Calculated properties

| compound | space group | case | theory | remark | result | experimental value |
|---|---|---|---|---|---|---|
| UPt4B | P6/mmm | - | HSEsol | - | density of electronic states g(E) within roughly 0.4 eV on either side of the Fermi level 0.302 states/eV per atom; spin polarisation of the electronic states near the Fermi level 6.67 %; largest atomic spin magnetic moment 2.043 μB | - |
| FeCo4In5 | P4/mmm | - | SevenNet-l3i5 (machine-learned potential) | without LO-TO splitting | maximum zone-center phonon frequency (no LO-TO splitting) 198 cm-1 | - |
| CoNi5O8 | F-43m | +2% biaxial strain in the (111) plane | DFT (PBEsol) | doubtful | lattice constant a 8.091 Å; D_calc 6.030 g/cm^3; nearest-neighbor distance averaged over all atoms 1.897 Å; minimum first-shell coordination distance d_min of Ni 1.876 Å; longest Ni bond length in the first coordination shell 1.964 Å; relative change in the (111) interplanar spacing -2.082 % | - |
| Ta4RhNi | I422 | - | r2SCAN meta-GGA | - | enthalpy of formation -0.29 eV per atom | - |
| La2LuScGa4 | P4/mmm | - | PET-OMAD-S (machine-learned potential) | without LO-TO splitting | maximum zone-center phonon frequency (no LO-TO splitting) 192 cm-1 | - |
| hexagonal diamond silicon | - | -1.2% biaxial strain in the (11-20) plane | SCC-DFTB (tight binding) | - | calculated minimum direct band gap 1.407 eV | unstrained Si (phase not stated): smallest direct gap = 3.4 eV (4.2 K, at Γ point) |
| Sc6O | P-31m | -2.4% biaxial strain in the (0001) plane | r2SCAN+rVV10 | - | density of electronic states g(E) within roughly 0.2 eV on either side of the Fermi level 1.434 states/eV per atom | - |
| PdAg2CuSn2 | Immm | - | SevenNet-l3i5 (machine-learned potential) | - | lowest zone-center optical phonon frequency (negative if imaginary) 50.49 cm-1 | - |
| C20H12F2N4O4 | Cc | - | DFT-LDA | doubtful: the cells may differ in a second way, such as a distortion that only some of them made, so their differences needn't come from the stated change | directionally averaged hole effective mass (harmonic mean) 7.226 mₑ | - |
| MnCoSi | Cm | - | DFT (PBEsol) | not the ground state; doubtful | D_calc 7.412 g/cm^3; nearest-neighbor distance averaged over all atoms 2.359 Å; lattice constant a 6.766 Å; lattice constant b 3.904 Å; c-axis lattice parameter 4.816 Å; β (conventional cell) 90.28 ° | - |
| TlSbF6 (thallium hexafluoroantimonate) | R-3 | on the lattice of TlUF6 | r2SCAN meta-GGA | - | calculated minimum direct band gap 5.167 eV | - |
| 6H hexagonal perovskite Ba3SrTa2O9 | - | +2.4% biaxial strain in the (0001) plane, other dimensions held | DFT (PBEsol) | - | E(ε) − E(0) 12.75 meV per atom; average in-plane stress (tensile positive) 5.293 GPa | - |
| YC (yttrium monocarbide) | Cmcm | - | rMS-RPBEl | - | V/N 16.3 Å3/atom | - |
| ScBiS | P4/nmm | - | r2SCAN meta-GGA | doubtful: the k-mesh, or the interpolation on it, may be too coarse | density of electronic states g(E) within roughly 0.2 eV on either side of the Fermi level 0.089 states/eV per atom | - |
| rutile NbO2 | P42/mnm | - | r2SCAN meta-GGA | - | density of electronic states g(E) within roughly 0.2 eV on either side of the Fermi level 0.455 states/eV per atom | - |
| MnTe | F-43m | +1.5% biaxial strain in the (111) plane | PBEsol+DMFT | - | maximum long-time d-shell magnetic moment in the paramagnetic phase 4.274 μB; max. instantaneous d moment 4.330 μB | - |
| Ti2Si5C7 | R3m | -2.25% biaxial strain in the (0001) plane | HSE06 hybrid DFT | - | calculated band gap 1.50 eV | - |
| Cd6TiO8 | Fm-3m | at 4 GPa | HSE06 hybrid DFT | - | calculated minimum direct band gap 1.730 eV; directionally averaged hole effective mass (harmonic mean) 0.819 mₑ | - |
| PtTa2Te6 | C2/m | - | r2SCAN+D3(BJ) | - | enthalpy of formation -0.40 eV per atom | - |
| Sn3SSeTe | C2/m | C2 order with 57% unlike pairs | AM05 | doubtful: it includes the strain energy of another functional's geometry | relative energy E_rel (reference: Imm2 ordering) -11.47 meV per atom | - |
| ordered Ge0.5Si0.5O2 | Cmmm | - | DFT (PBEsol) | - | lowest zone-center optical phonon frequency (negative if imaginary) 181.5 cm-1; direction-averaged optical dielectric constant 3.886; long-wavelength index of refraction (isotropic average) 1.971 | - |
| ordered Ta0.5Nb0.5Ru2Co | Pmm2 | - | SevenNet-0 (machine-learned potential) | - | lowest zone-center optical phonon frequency (negative if imaginary) 81.44 cm-1 | - |
| PdCu4Ag | F-43m | - | LDA (VWN) | - | density of electronic states g(E) within roughly 0.2 eV on either side of the Fermi level 0.409 states/eV per atom | - |
| ordered Mg0.5Zn0.5O | I-42d | - | LAK | - | directionally averaged hole effective mass (harmonic mean) 1.238 mₑ | - |
| Sc4BiSe3 | Pmmm | +2.4% uniaxial strain along [010], other dimensions held | PBEsol+SOC | - | calculated band gap 0.00 eV | - |
| TiPbSe | P4/nmm | - | DFT (PBEsol) | - | V/N 21.3 Å3/atom | - |
| GaB3N2P2 | - | atomically thin sheet, +2% uniaxial strain in its plane, at right angles to a shortest lattice vector | GW (G0W0@r2SCAN) | - | calculated band gap 3.27 eV | - |
| Fe2InTaO6 | R3 | - | PET-OMat-S (machine-learned potential) | - | elastic stiffness c44 46.12 GPa; Hill-averaged Poisson ratio 0.353; polycrystalline longitudinal elastic wave velocity v_l 5.708 km/s; transverse sound velocity v_t of the polycrystalline aggregate 2.719 km/s; Debye temperature from elastic wave velocities 397.7 K | - |
| TiSi3O8 | P2/m | +0.5% biaxial strain in the (001) plane | PBE0 | - | calculated band gap 3.57 eV | - |
| Ga4Sb3PS4 | Cm | - | BEEF-vdW | doubtful | directionally averaged hole effective mass (harmonic mean) 0.551 mₑ | - |
| Sc3Hf2ZrRu3Ir3 | Imm2 | -1.5% biaxial strain in the (010) plane | MACE-MPA-0 (machine-learned potential) | - | E(ε) − E(0) 7.685 meV per atom; average in-plane stress (tensile positive) -4.963 GPa | - |
| Ba2LiO2F | R-3m | - | DFT (PBEsol) | without LO-TO splitting | maximum zone-center phonon frequency (no LO-TO splitting) 797 cm-1 | - |